First-principles data

compound; space group; method; remark; formation energy referenced to the Cm phases of Ga5P4As and Ga5N4As [meV/atom]
monoclinic AsGa5N2P2; Cm, No. 8; DFT-LDA; doubtful: it includes the strain energy of another functional's geometry; 81.35